DFT results

Calculations on Hg2 Mg2 Se1 Te3 in Cm, No. 8 with DFT-PBEsol yield a longitudinal acoustic velocity (polycrystalline average) of 3.137 km s⁻¹, a v_t (polycrystal) of 1.495 km s⁻¹ and a Θ_D (elastic) of 157.6 K. Calculations on F6 Na2 Pt1 in Fm-3m, No. 225 with PET-MAD-S 1.6 (machine-learned potential) yield a longitudinal acoustic velocity (polycrystalline average) of 2.796 km s⁻¹, a v_t (polycrystal) of 1.027 km s⁻¹ and a Θ_D (elastic) of 146.3 K. With DFT-PBEsol, we obtain for Al1 Nb2 Ru3 in Cmmm, No. 65 a longitudinal acoustic velocity (polycrystalline average) of 6.231 km s⁻¹, a v_t (polycrystal) of 3.157 km s⁻¹ and a Θ_D (elastic) of 429.9 K. With PET-OMat-S (machine-learned potential), we obtain for Ca1 Cu1 Ga1 La1 in F-43m, No. 216 a longitudinal acoustic velocity (polycrystalline average) of 3.850 km s⁻¹, a v_t (polycrystal) of 2.071 km s⁻¹ and a Θ_D (elastic) of 236.1 K. With DFT-PBEsol, we obtain for CoNi3V2Si6 in Fmm2 a longitudinal acoustic velocity (polycrystalline average) of 7.289 km s⁻¹, a v_t (polycrystal) of 3.838 km s⁻¹ and a Θ_D (elastic) of 542.9 K. Calculations on rock-salt ScN in Fm-3m with DFT-r2SCAN yield a longitudinal acoustic velocity (polycrystalline average) of 10.13 km s⁻¹, a v_t (polycrystal) of 6.280 km s⁻¹ and a Θ_D (elastic) of 914.2 K. Experiment gives ScN (Fm-3m) a Debye temperature of 721 K. Calculations on Cd1 Pb2 S2 Se1 in C2/c, No. 15 with DFT-PBEsol (remark: doubtful: it relaxed to a cell whose proportions differ from the given one's by over 8%) yield a longitudinal acoustic velocity (polycrystalline average) of 3.581 km s⁻¹, a v_t (polycrystal) of 1.872 km s⁻¹ and a Θ_D (elastic) of 214.3 K. With DFT-PBEsol, we obtain for As4 Cd1 Ge1 Hg1 Sn1 in I-4, No. 82 a longitudinal acoustic velocity (polycrystalline average) of 3.733 km s⁻¹, a v_t (polycrystal) of 1.896 km s⁻¹ and a Θ_D (elastic) of 212.0 K. With DFT-PBEsol, we obtain for ordered Hf0.5Ti0.5Ir in Imma, No. 74 a longitudinal acoustic velocity (polycrystalline average) of 4.405 km s⁻¹, a v_t (polycrystal) of 2.019 km s⁻¹ and a Θ_D (elastic) of 269.7 K. Calculations on Cd2 Mg2 S3 Se1 in Pmm2, No. 25 with DFT-PBEsol yield a longitudinal acoustic velocity (polycrystalline average) of 5.253 km s⁻¹, a v_t (polycrystal) of 2.953 km s⁻¹ and a Θ_D (elastic) of 364.7 K. Calculations on Be1 Bi2 Cs3 K1 in R3m, No. 160 with DFT-PBEsol yield a longitudinal acoustic velocity (polycrystalline average) of 2.021 km s⁻¹, a v_t (polycrystal) of 1.060 km s⁻¹ and a Θ_D (elastic) of 97.11 K. With DFT-PBEsol, we obtain for Nb1 Si4 Ti1 in P-1, No. 2 a longitudinal acoustic velocity (polycrystalline average) of 7.666 km s⁻¹, a v_t (polycrystal) of 4.522 km s⁻¹ and a Θ_D (elastic) of 614.2 K. With DFT-r2SCAN, we obtain for CoCu7 in Fm-3m (remark: not the ground state; doubtful) a longitudinal acoustic velocity (polycrystalline average) of 5.173 km s⁻¹, a v_t (polycrystal) of 2.616 km s⁻¹ and a Θ_D (elastic) of 386.7 K. With PET-OMAD-S (machine-learned potential), we obtain for Ga1 Ta3 in Pm-3n, No. 223 a longitudinal acoustic velocity (polycrystalline average) of 4.199 km s⁻¹, a v_t (polycrystal) of 2.109 km s⁻¹ and a Θ_D (elastic) of 274.8 K. Calculations on Ba1 La1 O6 Sr1 Ta1 in R3, No. 146 with DFT-PBEsol yield a longitudinal acoustic velocity (polycrystalline average) of 5.300 km s⁻¹, a v_t (polycrystal) of 2.695 km s⁻¹ and a Θ_D (elastic) of 361.0 K. Calculations on Cd4 Mg2 S1 Se3 Te2 in P1, No. 1 with DFT-PBEsol yield a longitudinal acoustic velocity (polycrystalline average) of 3.698 km s⁻¹, a v_t (polycrystal) of 1.729 km s⁻¹ and a Θ_D (elastic) of 188.9 K.